DFT results

Calculations on a regular Sn-Al bond with added 2 F near the interface of amorphous Al2O3 on SnO(001) (0.7 Å into the SnO from interface 1) with TASK (remark: one site in one model; shallow levels aren't counted) yield a thermodynamically stable charge state for all Fermi levels in the SnO gap of 0.00 e.